With r2SCAN-L, we obtain for Rh2 Ta1 Zn1 in Pmmm, #47 a ΔH_f of -0.54 eV atom⁻¹.
Calculations on WRu in P-1 with hybrid DFT (HSE06) (remark: doubtful: it includes the strain energy of another functional's geometry) yield a ΔH_f of 0.09 eV atom⁻¹.
Calculations on TiY3N4 in Pm with DFT-PBEsol yield a ΔH_f of -1.62 eV atom⁻¹.
With DFT (r2SCAN), we obtain for K2 La1 Te4 Y1 in P2/m, #10 a ΔH_f of -1.72 eV atom⁻¹.